formula, space group, case, method, remark, result, measured
hexagonal Nb4GaC2P, P-6m2, -, HISS, -, electronic DOS in a window of about ±0.2 eV centered on the Fermi energy 0.292 states/eV per atom, -
cubic ScPtZn2, Fm-3m, -, HSE06, -, electronic DOS in a window of about ±0.2 eV centered on the Fermi energy 0.281 states/eV per atom; mean Fermi velocity ⟨v_F⟩ 8.115 10⁵ m/s, -
monoclinic TiGeSi, C2/m, -, r2SCAN, -, electronic DOS in a window of about ±0.2 eV centered on the Fermi energy 0.476 states/eV per atom; ρ × λ (directional average) 9.820 10⁻¹⁶ Ω m², -
orthorhombic Nb2Pd2LiAg, Amm2, in the Zr2Pd2LiAg lattice, WC, -, electronic DOS in a window of about ±0.2 eV centered on the Fermi energy 0.843 states/eV per atom, -
TiZr2, I4/mmm, on the lattice of HfZr2, HSE06, -, electronic DOS in a window of about ±0.2 eV centered on the Fermi energy 1.303 states/eV per atom; mean Fermi velocity ⟨v_F⟩ 2.975 10⁵ m/s, -
cubic Co3PtN, Pm-3m, -, LDA (VWN), -, electronic DOS in a window of about ±0.2 eV centered on the Fermi energy 1.099 states/eV per atom; spin polarization ratio near the Fermi energy -62.60 %; largest on-site spin moment 1.471 μ_B, -
hexagonal LaIr3Pt2, P6/mmm, in the LaIr3Ni2 lattice, PBEsol, -, electronic DOS in a window of about ±0.2 eV centered on the Fermi energy 0.692 states/eV per atom; polarization-averaged intraband plasma energy 5.356 eV; ω_p (basal plane) 5.150 eV; c-axis Drude plasma frequency 5.746 eV; ρ × λ (directional average) 9.722 10⁻¹⁶ Ω m²; ab-plane ρ × λ 9.864 10⁻¹⁶ Ω m², -
orthorhombic Zr2Co2Ag, Immm, biaxially strained by +1.5% in the (001) plane, r2SCAN, -, electronic DOS in a window of about ±0.2 eV centered on the Fermi energy 0.560 states/eV per atom; spin polarization ratio near the Fermi energy -3.09 %; largest on-site spin moment 0.965 μ_B; ΔE vs. the undeformed cell 4.898 meV per atom; mean in-plane stress (negative in compression) 3.058 GPa, -
HfNb2N, P4/nmm, +1% biaxial strain in the (001) plane, OFR2, "doubtful: the average over energy may be far from the value at the Fermi level itself, and can even change the other way", electronic DOS in a window of about ±0.2 eV centered on the Fermi energy 0.738 states/eV per atom, -
tetragonal HfNi2Si2, I4/mmm, -, HSE12s+SOC, -, electronic DOS in a window of about ±0.2 eV centered on the Fermi energy 0.331 states/eV per atom, -
tetragonal BaCdPt2Ga, I-4m2, -, HSEsol, -, electronic DOS in a window of about ±0.2 eV centered on the Fermi energy 0.401 states/eV per atom, -
orthorhombic Sc3Zr, Cmmm, -, r2SCAN+rVV10, -, electronic DOS in a window of about ±0.2 eV centered on the Fermi energy 1.657 states/eV per atom; mean Fermi velocity ⟨v_F⟩ 2.017 10⁵ m/s, -
hexagonal HfTaB4, P6/mmm, -, r2SCAN, -, electronic DOS in a window of about ±0.2 eV centered on the Fermi energy 0.204 states/eV per atom; polarization-averaged intraband plasma energy 7.456 eV; ω_p (basal plane) 7.621 eV; c-axis Drude plasma frequency 7.114 eV; ρ × λ (directional average) 8.948 10⁻¹⁶ Ω m²; ab-plane ρ × λ 8.590 10⁻¹⁶ Ω m², -
Eu3InO, Pm-3m, -, LDA+U, -, electronic DOS in a window of about ±0.2 eV centered on the Fermi energy 0.595 states/eV per atom; spin polarization ratio near the Fermi energy -37.46 %; largest on-site spin moment 6.810 μ_B, -
cubic Ta2WTi, F-43m, -, LDA, -, electronic DOS in a window of about ±0.2 eV centered on the Fermi energy 1.356 states/eV per atom; mean Fermi velocity ⟨v_F⟩ 5.043 10⁵ m/s, -
full-Heusler MnCo2Si, -, biaxially strained by -1% in the (001) plane, r2SCAN, -, electronic DOS in a window of about ±0.2 eV centered on the Fermi energy 0.276 states/eV per atom; mean Fermi velocity ⟨v_F⟩ 5.687 10⁵ m/s; spin polarization ratio near the Fermi energy 99.33 %; largest on-site spin moment 3.136 μ_B; ΔE vs. the undeformed cell 2.256 meV per atom; mean in-plane stress (negative in compression) -3.439 GPa, "unstrained MnCo2Si (L21, Fm-3m): ordered moment 3.6 μB (for Mn)"
hexagonal In2CoSn, P63/mmc, -, PBEsol, -, electronic DOS in a window of about ±0.2 eV centered on the Fermi energy 0.729 states/eV per atom; spin polarization ratio near the Fermi energy -4.38 %; largest on-site spin moment 0.656 μ_B, -
tetragonal WAl2Cu, P4/mmm, in the WPt2Cu lattice, LDA, -, electronic DOS in a window of about ±0.2 eV centered on the Fermi energy 0.516 states/eV per atom, -
Ir2CoAl3, P-3m1, -, r2SCAN, -, electronic DOS in a window of about ±0.2 eV centered on the Fermi energy 0.423 states/eV per atom; polarization-averaged intraband plasma energy 4.179 eV; ω_p (basal plane) 4.196 eV; c-axis Drude plasma frequency 4.144 eV; ρ × λ (directional average) 21.07 10⁻¹⁶ Ω m²; ab-plane ρ × λ 20.90 10⁻¹⁶ Ω m², -
NiAl, P63/mmc, -, MS2, -, electronic DOS in a window of about ±0.2 eV centered on the Fermi energy 0.347 states/eV per atom; mean Fermi velocity ⟨v_F⟩ 7.637 10⁵ m/s, -
tetragonal MoAgNi2, I4/mmm, -, WC, -, electronic DOS in a window of about ±0.2 eV centered on the Fermi energy 1.103 states/eV per atom; mean Fermi velocity ⟨v_F⟩ 1.957 10⁵ m/s, -
tetragonal AgLa2Y, P4mm, -, HISS+SOC, -, electronic DOS in a window of about ±0.2 eV centered on the Fermi energy 1.062 states/eV per atom; mean Fermi velocity ⟨v_F⟩ 3.316 10⁵ m/s, -
tetragonal AuZn, I41/amd, -, HSE06, -, electronic DOS in a window of about ±0.2 eV centered on the Fermi energy 0.152 states/eV per atom; mean Fermi velocity ⟨v_F⟩ 14.30 10⁵ m/s, -
rhombohedral Nb3Mo3PtAl, R3, -, PBEsol, "doubtful: the average over energy may be far from the value at the Fermi level itself, and can even change the other way", electronic DOS in a window of about ±0.2 eV centered on the Fermi energy 1.199 states/eV per atom, -